{"formula": "monoclinic ordered W0.4Mo0.6", "sg": "No. 12", "case": "neutral V_Mo (site 2 of 2), W-rich limit, 25-atom supercell", "xc": "PBEsol", "defect formation energy [eV]": 3.20}
{"formula": "monoclinic GeN4SiSn", "sg": "No. 11", "xc": "PBE", "remark": "doubtful", "hole effective mass (harmonic mean over directions) [m0]": 1.572}
{"formula": "trigonal CHfMoO", "sg": "No. 156", "xc": "PBE", "N(E) within ~0.4 eV of EF [states/eV per atom]": 0.463}
{"formula": "tetragonal palladium silicide", "sg": "No. 139", "case": "Au_Pd, (001)-oriented, in-plane biaxial strain of +1.5%, 1 of 16 sites doped", "xc": "PBEsol", "N(E) within ~0.4 eV of EF [states/eV per atom]": 0.441}
{"formula": "orthorhombic ordered W0.5Mo0.5Te2", "sg": "No. 51", "xc": "LDA", "hole effective mass (harmonic mean over directions) [m0]": 1.330, "VRH shear modulus G [GPa]": 40.62, "Hill-averaged Young's modulus [GPa]": 96.74, "Poisson's ratio (Voigt–Reuss–Hill average)": 0.191}
{"formula": "monoclinic GeO8SiSnZr", "sg": "No. 6", "case": "N_O (next to 2 Ge and 1 Sn), 12.5% N-doped", "xc": "r2SCAN", "remark": "doubtful", "max. atomic spin moment ms [Bohr magnetons]": 0.627}
{"formula": "rhombohedral zinc silicon nitride (11-20)", "sg": "No. 160", "case": "9.3-Å-thick slab", "xc": "PBE", "IP [eV]": 5.40}
{"formula": "cubic boron phosphide (110)", "case": "19.2-Å-thick slab", "xc": "PBE", "remark": "doubtful: it includes the strain energy of another functional's geometry", "E_surf [J m-2]": 2.02}
{"formula": "rhombohedral InO3Sc", "sg": "No. 148", "xc": "MACE-MPA-0+D3(BJ) (machine-learned potential)", "frequency of the lowest Γ-point optical mode (negative values denote imaginary frequencies) [cm^-1]": 137.3}
{"formula": "orthorhombic As2CdRbY (010)", "sg": "No. 36", "case": "22.5-Å-thick slab", "xc": "PBE", "CBM depth below vacuum [eV]": 3.05}
{"formula": "indium(III) phosphide", "case": "neutral V_P, 32 atoms per supercell", "xc": "PBE", "remark": "doubtful", "total magnetic moment per cell [Bohr magnetons]": 0.500, "max. atomic spin moment ms [Bohr magnetons]": 0.021}
{"formula": "trigonal CNbV (11-20)", "sg": "No. 156", "case": "6.0-Å-thick slab", "xc": "PBEsol", "work function φ [eV]": 3.47}
{"formula": "rhombohedral ordered Ga0.8Al0.2As", "sg": "No. 160", "case": "neutral Al_Ga (site 3 of 4), relative to the pure elements, supercell of 40 atoms", "xc": "SevenNet-l3i5 (machine-learned potential)", "defect formation energy [eV]": -0.32}
{"formula": "trigonal CdMgSSe", "sg": "No. 156", "xc": "HSE03", "calculated energy gap [eV]": 2.59}
{"formula": "LiGaS2", "sg": "Pna21", "case": "(010) surface, 7.9 Å film", "xc": "LDA", "IP [eV]": 6.54}
{"formula": "orthorhombic GeSi5W3", "sg": "No. 42", "xc": "PET-OMat-S (machine-learned potential)", "frequency of the lowest Γ-point optical mode (negative values denote imaginary frequencies) [cm^-1]": 122.0}